Calculated properties

At the r2SCAN meta-GGA level, Li8Ta7WO24 in P1 shows a shear modulus of 74 GPa and a Young's modulus of 172 GPa.

According to r2SCAN+rVV10, the (130) face of Ga9Ni2Sr3 in Immm (spin-paired calculation) has a work function of 3.6 eV.

At the r2SCAN meta-GGA level, ThTaN3 in Pnma shows a shear modulus of 141 GPa and a Young's modulus of 358 GPa.

According to r2SCAN meta-GGA, the (0001) face of Pd2Y3 in R-3 (remark: on (0001), C next to Y, H to Pd and Y) has a barrier to splitting gaseous CH4 in r2SCAN of 0.543 eV, a barrier to splitting adsorbed CH4 in r2SCAN of 0.77 eV, a transition-state energy for splitting CH4 in r2SCAN of 0.54 eV and an energy of CH4's fragments side by side in r2SCAN of -0.98 eV.

At the the study of a defect (r2SCAN, against HSE06's band edges, with one trapped carrier's self-interaction removed) level, the Y(Ca) defect in ordered Ca7Hg0.5Cd0.5O8 in P4/mmm shows a defect's formation energy in mid-gap, under the growth that favours it of 0.24 eV.

According to r2SCAN meta-GGA, In6Sr2BaO12 in P-6 has a net moment of 0.0 μB per atom.

At the r2SCAN+rVV10 level, PdHgRb2Br6 in I4/mmm shows an energy of formation of -1.1 eV per atom.

At the r2SCAN meta-GGA level, a dilute Pd impurity in Ti8CN4 in P-4m2 shows a heat of solution of Pd of 1.49 eV, a heat of solution of Pd at saturation of 2.36 eV and a change of volume by one atom of Pd of 1.1 Å³.

According to r2SCAN, quasi-harmonic to first order, wurtz-stannite CdAg2GeS4 has a mean linear thermal expansion at 300 K by r2SCAN of 6.9 10⁻⁶/K, a mean linear thermal expansion from 300 to 1000 K by r2SCAN of 7.6 10⁻⁶/K, a mean Grüneisen parameter at 300 K by r2SCAN of 0.72 and a thermal pressure coefficient at 300 K by r2SCAN of 1.18 MPa/K.

At the r2SCAN meta-GGA level, ordered Zr1.5Ti0.5Cu in P4mm shows a volume of 18 Å³ per atom.

According to HSE06+TS (on r2SCAN+D4's structures), SbTeO3Cl in Pnma (scheme: MBD-FI, parts: layers) has an exfoliation energy in HSE06+TS of 28.3 meV/Å².

At the r2SCAN meta-GGA level, the (010) face of AlMoB MAB phase shows a surface energy of 2.0 J/m².

At the r2SCAN meta-GGA level, ScTaO4 in C2/m shows a density of 5.84 g/cm³, an energy above competing phases of 53 meV/atom and a cohesive energy of 7.32 eV/atom.

At the HSE06 hybrid DFT level, ZnNdCsTe3 in Cmcm (remark: 4f levels left out) shows a calculated least direct gap of 2.05 eV.

According to r2SCAN meta-GGA, PdK6Ge2 in R-3m has a calculated band gap of 0.0 eV.

At the r2SCAN+rVV10 level, InAsSe in C2/m shows a net moment of 0.0 μB per atom.

At the r2SCAN meta-GGA level, W2Sr3O9 in C2/c shows a volume of 13 Å³ per atom.

According to r2SCAN meta-GGA, Th4Si3S in Cmmm has a shear modulus of 51 GPa and a Young's modulus of 131 GPa.

At the r2SCAN meta-GGA level, the V(Tl)^{0} defect in Tl5Ho3 in Cmcm (remark: 4f moments left out) shows a change of the net moment by a vacancy of 0.00 μB.

At the r2SCAN meta-GGA level, the (112) surface of Ag4O3 in I41/amd shows a surface energy of 0.6 J/m².

According to r2SCAN meta-GGA, the V(N)^{0} defect in FeMn2Sr8N8 in C2/m (in the nitrogen-rich limit) has a defect formation energy of 2.6 eV.

According to r2SCAN meta-GGA, Ir3Sc2Ge5 in Ibam (spin-paired calculation) has an energy of formation of -0.6 eV per atom.

According to r2SCAN meta-GGA, Mn3YBa2O8 in P4/mmm (remark: the magnetic order is undecided) has a largest atomic moment of 3.47 μB, a magnetisation of 0.00 T, a size of the spin polarisation at Fermi level of 0.00 % and a lead of parallel spins over the best other order of -23 meV per magnetic atom.

According to r2SCAN+rVV10, the (210) face of MgBi2S4 in Fd-3m has a surface energy of 0.5 J/m².

According to r2SCAN meta-GGA, the (10-1) face of Ti5MgN6 in C2/m has a surface energy of 1.4 J/m².

At the r2SCAN meta-GGA level, Zr2CdIn3 in Cmmm shows a calculated band gap of 0.0 eV.

According to r2SCAN, from the Fermi surface, B19 IrMo has a mean plasma frequency of 6.85 eV.

At the r2SCAN+rVV10 level, InGaSnTe in Cc shows a shear modulus of 21 GPa and a Young's modulus of 54 GPa.

At the HSE06, as a correction to r2SCAN+rVV10 level, the (01-12) face of SnCaF6 in R-3 shows an ionisation energy by HSE06 of 11.75 eV and an electron affinity by HSE06 at the most stable face of 3.65 eV.

According to r2SCAN meta-GGA, the V(Br)^{0} defect in Cd2AsBr in I-42d (in the bromine-rich limit) has a defect formation energy of 2.6 eV.

According to r2SCAN+rVV10, the (001) face of InBiS3 in Pnma has a surface energy of 0.3 J/m².

According to r2SCAN meta-GGA, NaAgIn2Se4 in I-4 has a shear modulus of 10 GPa and a Young's modulus of 28 GPa.